cubic ZrRhCoAl (F-43m, no. 216) by vdW-DF2 (remark: not the ground state) -> heat of formation -0.74 eV atom⁻¹
monoclinic In4BNP4 (Cm, no. 8) by r²SCAN+SOC (remark: doubtful: it includes the strain energy of another functional's geometry) -> heat of formation -0.15 eV atom⁻¹
rhombohedral La2RuCu3 (R-3m, no. 166) by r2SCAN meta-GGA -> heat of formation -0.16 eV atom⁻¹
TaNbW2C2 (Pm) by r2SCAN meta-GGA -> heat of formation -0.37 eV atom⁻¹
monoclinic PtAuBi3 (P21/m, no. 11) by HSE06 hybrid DFT -> heat of formation -0.17 eV atom⁻¹
GeSi4C5 (P3m1) by GGA-PBEsol -> heat of formation -0.13 eV atom⁻¹
scheelite-type SrMoO4 (I41/a, no. 88) by RPA@r²SCAN -> heat of formation -2.65 eV atom⁻¹ [measured: formation enthalpy -1559 kJ/mol (tetragonal)]
monoclinic Ag2Fe2TeS3 (C2, no. 5) by r2SCAN meta-GGA (remark: not the ground state; doubtful) -> heat of formation -0.05 eV atom⁻¹